compound; space group; functional; result
InSn2Bi; P4/mmm; r²SCAN+rVV10; ħω of the lowest plasmon 12.79 eV
BaAg2Sn2; I4/mmm; r²SCAN; ħω of the lowest plasmon 10.10 eV
CeAgSb2; P4/nmm; r²SCAN+rVV10; ħω of the lowest plasmon 13.22 eV
Mg3Ir; P6_3cm; r²SCAN; "ħω of the lowest plasmon 13.38 eV; spectral width of the indefinite-permittivity range 0.00 eV"
CaCo2SiP; I4mm; r²SCAN; ħω of the lowest plasmon 16.78 eV
FeCoAl2; Pmma; r²SCAN; "ħω of the lowest plasmon 18.75 eV; spectral width of the indefinite-permittivity range 0.00 eV"
τ-Ni20AlB14; -; r²SCAN; ħω of the lowest plasmon 9.80 eV
Sr2CoZnN; P4/mmm; r²SCAN; ħω of the lowest plasmon 6.37 eV